Simulation summary

| compound | space group | method | result |
|---|---|---|---|
| Ti3Fe2Zn3 | P-62m | r2SCAN + SOC | Ti orbital moment for magnetization along the c axis -0.019 μB; Fe orbital moment for magnetization along the c axis 0.036 μB; orbital moment of Ti for a-axis magnetisation -0.016 μB |
| MnFe4Si3 | Amm2 | r2SCAN + SOC | Mn orbital moment for magnetization along the c axis 0.022 μB; m_orb(Mn) for M ∥ b 0.024 μB |